{"formula": "V_O–Cl complex near the a-SiO2/a-InGaZnO4 interface, model 2", "case": "distance from interface 1 into the amorphous InGaZnO4: 3.2 Å", "xc": "HISS", "remark": "one site in one model; a nearby site is lower; a lower state of another sort isn't counted; a lower structure may be missing; not checked against measurements", "energy change on passivation, atoms exchanged with Cl2 molecules, Fermi level at midgap of amorphous InGaZnO4 (negative if exothermic) [eV]": -1.56, "passivation energy relative to HCl less 1/2 H2, E_F at midgap of amorphous InGaZnO4 (negative if exothermic) [eV]": -0.54}